First-principles data

Crystal  Space group  System  Method  Remark  Result
zinc-blende Si0.5Ge0.5  -  Ta_Si, an ordered alloy, charge -1, spin 1, about Td symmetry, nucleus: Si with 4 Ge at 2.39 to 2.40 Å, 3.96 Å from the atom with the most spin, mean of 12 alike  HSE06  -  local spin population from Voronoi analysis 0.017 electrons; s contribution to the site's PAW-sphere spin magnetisation 0.006 electrons; integrated p spin density inside the atomic PAW sphere 0.005 electrons
4H-silicon carbide  -  Au_i, 4H polytype, charge 0, spin 1/2, about C1 symmetry, nucleus: Si with 2 C at 1.79 to 1.83 Å, 1 Au at 2.15 Å and 2 Si at 2.45 to 2.49 Å, with the most spin  PBEsol on HSE06 geometries  this charge is never the stable one  local spin population from Voronoi analysis 0.311 electrons
baddeleyite-type hafnium oxide  -  (W_Hf–V_O) defect complex, charge 0, spin 1, on the O site with 4 Hf at a mean 2.20 Å, about C1 symmetry, nucleus: Hf with 6 O at 2.01 to 2.27 Å, 3.32 Å from the atom with the most spin  r2SCAN on HSE06 geometries  -  local spin population from Voronoi analysis -0.018 electrons
silicon  -  (Pt_Si–Se_Si) defect complex, charge +1, spin 1/2, about C1 symmetry, nucleus: Si with 4 Si at 2.35 to 2.36 Å, 5.93 Å from the atom with the most spin  r2SCAN on HSE06 geometries  sensitive to the k-mesh  local spin population from Voronoi analysis 0.036 electrons
monoclinic gallium oxide  -  (N_O–Sn_Ga) defect complex, charge +1, spin 1/2, on the Ga site with 6 O at a mean 2.00 Å and the O site with 3 Ga at a mean 1.87 Å, about Cs symmetry, nucleus: Sn with 5 O at 2.03 to 2.11 Å and 1 N at 2.05 Å, part of the defect, 2.05 Å from the atom with the most spin  DD-PBE0 on HSE06 geometries  -  local spin population from Voronoi analysis -0.003 electrons
ordered Hf0.5Zr0.5O2  Pc  (C_O–N_O) defect complex, polar orthorhombic phase, Hf and Zr in alternate (001) planes, charge 0, spin 1/2, on the O site with 2 Hf and 2 Zr at a mean 2.19 Å and the O site with 2 Hf and 2 Zr at a mean 2.19 Å, about C1 symmetry, nucleus: C with 1 N at 1.43 Å, 2 Zr at 2.19 to 2.20 Å and 2 Hf at 2.38 to 2.60 Å, part of the defect and with the most spin  r2SCAN on HSE06 geometries  -  local spin population from Voronoi analysis 0.536 electrons
aluminum nitride  -  (Be_Al–Ti_Al) defect complex, charge +1, spin 1/2, about Cs symmetry, nucleus: Ti with 4 N at 1.91 Å, part of the defect, 5.0 Å from the atom with the most spin  HSE06  -  local spin population from Voronoi analysis 0.004 electrons; s contribution to the site's PAW-sphere spin magnetisation 0.001 electrons; Nd↑ − Nd↓ in the atom's PAW sphere 0.004 electrons
alpha-Al2O3  R-3c  Hf on Al's site next to interstitial H, charge -1, spin 1/2, about C1 symmetry, nucleus: O with 3 Al at 1.81 to 1.91 Å and 1 Hf at 2.09 Å, 2.09 Å from the atom with the most spin  r2SCAN on HSE06 geometries  -  local spin population from Voronoi analysis 0.059 electrons
monoclinic ZrO2  P21/c  C on O's site next to Ti on Zr's site, charge +1, spin 1/2, on the O site with 3 Zr at a mean 2.09 Å, about C1 symmetry, nucleus: Zr with 7 O at 2.03 to 2.38 Å, 3.16 Å from the atom with the most spin  r2SCAN on HSE06 geometries  this charge is never the stable one  local spin population from Voronoi analysis 0.020 electrons
hexagonal lanthanum oxide  -  (Al_La–V_O) defect complex, charge -2, spin 1, on the O site with 4 La at a mean 2.39 Å, about C1 symmetry, nucleus: La with 7 O at 2.32 to 2.73 Å, 6.76 Å from the atom with the most spin  PBEsol on HSE06 geometries  the ground state is unsure; probably depends on the cell's size  local spin population from Voronoi analysis 0.014 electrons
germanium  -  (N_Ge–V_Ge) defect complex, at the measured lattice, charge -2, spin 1/2, about Cs symmetry, nucleus: Ge with 4 Ge at 2.45 to 2.47 Å, 4.28 Å from the atom with the most spin, mean of 2 alike  DD-PBE0 on HSE06 geometries  probably depends on the cell's size; sensitive to the k-mesh  local spin population from Voronoi analysis 0.021 electrons
gallium phosphide  -  (N_P–V_P) defect complex, charge 0, spin 1/2, about C1 symmetry, nucleus: Ga with 4 P at 2.36 to 2.37 Å, 3.93 Å from the atom with the most spin  r2SCAN on HSE06 geometries  this charge is never the stable one  local spin population from Voronoi analysis 0.018 electrons
disilicon dinitride oxide  Cmc21  vanadium-for-Si substitution, charge -1, spin 1, about C1 symmetry, nucleus: N with 2 Si at 1.67 Å and 1 V at 1.95 Å, 1.95 Å from the atom with the most spin  r2SCAN on HSE06 geometries  -  local spin population from Voronoi analysis 0.033 electrons
gallium nitride  -  (Fe_Ga–P_N) defect complex, charge +1, spin 2, about C3v symmetry, nucleus: Fe with 3 N at 1.91 Å and 1 P at 2.22 Å, part of the defect and with the most spin  HSE06  may be spin-contaminated  local spin population from Voronoi analysis 3.656 electrons; s contribution to the site's PAW-sphere spin magnetisation 0.024 electrons; integrated p spin density inside the atomic PAW sphere 0.062 electrons; Nd↑ − Nd↓ in the atom's PAW sphere 3.505 electrons